DFT results

1. glassy InGaZnO4, hydroxyl's H at interstitial H (charge -1; with two electrons trapped on metals): LAK on r2SCAN geometries (remark: such values missed their lab check, which had only other elements; a learned potential made the glass; some sites may ionize in a larger cell; some sites aren't minima in HSE06; most sites include a lasting rearrangement of the glass; most sites are probably less stable than at charge +1) mean magnitude of the ²H quadrupolar coupling constant C_Q over the 7 sites whose O is bonded to 1 Ga and 1 Zn 0.214 MHz, mean magnitude of the ²H quadrupolar coupling constant C_Q over the 3 sites whose O is bonded to 1 Ga and 2 Zn 0.257 MHz, mean magnitude of the ²H quadrupolar coupling constant C_Q over the 5 sites whose O is bonded to 2 In and 1 Zn 0.244 MHz, mean magnitude of the ²H quadrupolar coupling constant C_Q over the 11 sites whose O is bonded to 1 In and 1 Ga 0.238 MHz, size of the quadrupole coupling C_Q of ²H (mean over the 5 sites where its O is bonded to 1 In, 1 Ga and 1 Zn) 0.226 MHz, mean magnitude of the ²H quadrupolar coupling constant C_Q over the 3 sites whose O is bonded to 1 In and 1 Zn 0.247 MHz
2. In-Ga-Zn oxide (amorphous, 5:1:6 metal atomic ratio), H on metal at interstitial H (charge -1): LAK on r2SCAN geometries (remark: such values missed their lab check, which had only other elements; a learned potential made the glass; some sites include a lasting rearrangement of the glass; most sites probably have a lower form) ²H C_Q magnitude (mean of 16 sites) 0.050 MHz, lower end of the range of ²H C_Q magnitudes at 16 sites 0.015 MHz, ²H quadrupole coupling e²qQ/h (C_Q), largest magnitude among 16 sites 0.077 MHz, ²H C_Q magnitude std. dev. (1σ, 16 sites) 0.016 MHz, size of the quadrupole coupling C_Q of ²H (mean over the 6 sites where it's bonded to 1 In and 1 Zn) 0.055 MHz, size of the quadrupole coupling C_Q of ²H (mean over the 4 sites where it's bonded to 2 Zn) 0.048 MHz
3. In-Ga-Zn oxide (amorphous, 1:1:4 metal atomic ratio), H on metal at interstitial H (charge -1): HSE06 on r2SCAN geometries (remark: such values missed their lab check, which had only other elements; a learned potential made the glass; some sites include a lasting rearrangement of the glass; most sites probably have a lower form) ²H C_Q magnitude (mean of 16 sites) 0.062 MHz, lower end of the range of ²H C_Q magnitudes at 16 sites 0.033 MHz, ²H quadrupole coupling e²qQ/h (C_Q), largest magnitude among 16 sites 0.084 MHz, ²H C_Q magnitude std. dev. (1σ, 16 sites) 0.015 MHz, size of the quadrupole coupling C_Q of ²H (mean over the 3 sites where it's bonded to 1 In and 1 Zn) 0.058 MHz, size of the quadrupole coupling C_Q of ²H (mean over the 6 sites where it's bonded to 2 Zn) 0.054 MHz
4. In-Ga-Zn oxide (amorphous, 1:1:2 metal atomic ratio), hydroxyl's H at an O vacancy holding two H (charge +2): HSE06 on r2SCAN geometries (remark: such values missed their lab check, which had only other elements; a learned potential made the glass; some sites include a lasting rearrangement of the glass) ²H C_Q magnitude (mean of 5 sites) 0.246 MHz, lower end of the range of ²H C_Q magnitudes at 5 sites 0.202 MHz, ²H quadrupole coupling e²qQ/h (C_Q), largest magnitude among 5 sites 0.301 MHz, ²H C_Q magnitude std. dev. (1σ, 5 sites) 0.042 MHz
5. In-Ga-Zn oxide (amorphous, 2:1:1 metal atomic ratio), hydroxyl's H at interstitial H (charge -1; with two electrons trapped on metals): LAK on r2SCAN geometries (remark: such values missed their lab check, which had only other elements; a learned potential made the glass; most sites may ionize in a larger cell; some sites aren't minima in HSE06; most sites include a lasting rearrangement of the glass; most sites are probably less stable than at charge +1) mean magnitude of the ²H quadrupolar coupling constant C_Q over the 4 sites whose O is bonded to 1 In and 1 Ga 0.216 MHz, size of the quadrupole coupling C_Q of ²H (mean over the 3 sites where its O is bonded to 1 In, 1 Ga and 1 Zn) 0.263 MHz, mean magnitude of the ²H quadrupolar coupling constant C_Q over the 3 sites whose O is bonded to 1 In and 2 Zn 0.189 MHz
6. In-Ga-Zn oxide (amorphous, 2:3:1 metal atomic ratio), hydroxyl's H at interstitial H (charge -1; with two electrons trapped on metals): HSE06 on r2SCAN geometries (remark: such values missed their lab check, which had only other elements; a learned potential made the glass; some sites may ionize in a larger cell; some sites include a lasting rearrangement of the glass; most sites are probably less stable than at charge +1) ²H C_Q magnitude (mean of 8 sites) 0.215 MHz, lower end of the range of ²H C_Q magnitudes at 8 sites 0.180 MHz, ²H quadrupole coupling e²qQ/h (C_Q), largest magnitude among 8 sites 0.282 MHz, ²H C_Q magnitude std. dev. (1σ, 8 sites) 0.031 MHz
7. amorphous In-Zn-O with In:Zn = 1:1, hydroxyl's H at interstitial H (charge -1; with two electrons trapped on metals): r²SCAN (remark: such values missed their lab check, which had only other elements; a learned potential made the glass; most sites may ionize in a larger cell; some sites aren't minima in HSE06; most sites include a lasting rearrangement of the glass; most sites are probably less stable than at charge +1) ²H C_Q magnitude (mean of 16 sites) 0.227 MHz, lower end of the range of ²H C_Q magnitudes at 16 sites 0.132 MHz, ²H quadrupole coupling e²qQ/h (C_Q), largest magnitude among 16 sites 0.292 MHz, ²H C_Q magnitude std. dev. (1σ, 16 sites) 0.058 MHz, mean magnitude of the ²H quadrupolar coupling constant C_Q over the 6 sites whose O is bonded to 2 In and 1 Zn 0.219 MHz, size of the quadrupole coupling C_Q of ²H (mean over the 5 sites where its O is bonded to 3 In) 0.254 MHz
8. glassy Ga2O3, H on metal at an O vacancy holding one H (charge +1): HSE06 on r2SCAN geometries (remark: such values missed their lab check, which had only other elements; a learned potential made the glass; some sites include a lasting rearrangement of the glass) ²H C_Q magnitude (mean of 12 sites) 0.075 MHz, lower end of the range of ²H C_Q magnitudes at 12 sites 0.051 MHz, ²H quadrupole coupling e²qQ/h (C_Q), largest magnitude among 12 sites 0.086 MHz, ²H C_Q magnitude std. dev. (1σ, 12 sites) 0.010 MHz, size of the quadrupole coupling C_Q of ²H (mean over the 4 sites where it's bonded to 1 Ga) 0.077 MHz, size of the quadrupole coupling C_Q of ²H (mean over the 7 sites where it's bonded to 2 Ga) 0.075 MHz
9. amorphous Ga-Zn oxide (Ga:Zn = 1:2), H on metal at an O vacancy holding one H (charge +1): r²SCAN (remark: such values missed their lab check, which had only other elements; a learned potential made the glass; some sites include a lasting rearrangement of the glass) ²H C_Q magnitude (mean of 5 sites) 0.070 MHz, lower end of the range of ²H C_Q magnitudes at 5 sites 0.056 MHz, ²H quadrupole coupling e²qQ/h (C_Q), largest magnitude among 5 sites 0.083 MHz, ²H C_Q magnitude std. dev. (1σ, 5 sites) 0.012 MHz
10. In-Ga-Zn oxide (amorphous, 1:3:2 metal atomic ratio), H on metal at an O vacancy holding two H (charge +2): r²SCAN (remark: such values missed their lab check, which had only other elements; a learned potential made the glass; some sites include a lasting rearrangement of the glass) ²H C_Q magnitude (mean of 6 sites) 0.068 MHz, lower end of the range of ²H C_Q magnitudes at 6 sites 0.031 MHz, ²H quadrupole coupling e²qQ/h (C_Q), largest magnitude among 6 sites 0.104 MHz, ²H C_Q magnitude std. dev. (1σ, 6 sites) 0.025 MHz
11. In-Ga-Zn oxide (amorphous, 10:1:1 metal atomic ratio), H on metal at interstitial H (charge -1): LAK on r2SCAN geometries (remark: such values missed their lab check, which had only other elements; a learned potential made the glass; some sites include a lasting rearrangement of the glass; most sites probably have a lower form) ²H C_Q magnitude (mean of 15 sites) 0.054 MHz, lower end of the range of ²H C_Q magnitudes at 15 sites 0.030 MHz, ²H quadrupole coupling e²qQ/h (C_Q), largest magnitude among 15 sites 0.099 MHz, ²H C_Q magnitude std. dev. (1σ, 15 sites) 0.019 MHz
12. amorphous In-Ga-Zn oxide (In:Ga:Zn = 2:1:3), H on metal at an O vacancy holding two H (charge 0): r²SCAN (remark: such values missed their lab check, which had only other elements; a learned potential made the glass) ²H C_Q magnitude (mean of 4 sites) 0.069 MHz, lower end of the range of ²H C_Q magnitudes at 4 sites 0.033 MHz, ²H quadrupole coupling e²qQ/h (C_Q), largest magnitude among 4 sites 0.089 MHz, ²H C_Q magnitude std. dev. (1σ, 4 sites) 0.025 MHz